WRu3Al2 (P4/mmm) by r²SCAN+SOC => D(E) averaged from about 0.2 eV below to about 0.2 eV above EF 0.491 states/eV per atom
In3Cr2NiO6 (C2/m) by vdW-DF-cx (remark: not the ground state; doubtful: it includes the strain energy of another functional's geometry) => mixing enthalpy with respect to R-3m InCrO2 and R-3m InNiO2 -5.167 meV per atom
NaAg3ZrSe4 (P-43m), under biaxial strain of +2% in the (111) plane, other dimensions fixed by DFT-r2SCAN => ε(0) 7.2
K2Mg3SiP4 (C222) by DFT-r2SCAN => lowest Γ-point phonon frequency excluding acoustic modes (imaginary reported as negative) 60.85 1/cm, directionally averaged lattice thermal conductivity κL at 300 K 2.055 W m-1 K-1, directionally averaged lattice thermal conductivity at 300 K without isotope scattering 2.085 W m-1 K-1
AuCuGa2Se4 (I-42m) by SOGGA => enthalpy of formation -0.32 eV per atom
SiC (carborundum) (P-6m2), [0001] axis strained uniaxially by -2% by GW (G0W0@r²SCAN) => computed lowest direct bandgap 2.728 eV; vs observed: unstrained SiC (3C, F-43m): smallest direct gap 6.0 eV (298 K)
Hf2TiSe3Te3 (P3m1) by rVV10 => lowest Γ-point phonon frequency excluding acoustic modes (imaginary reported as negative) 18.14 1/cm
Al5As4Sb (R3m) by LAK (remark: doubtful: it includes the strain energy of another functional's geometry) => enthalpy of formation -0.48 eV per atom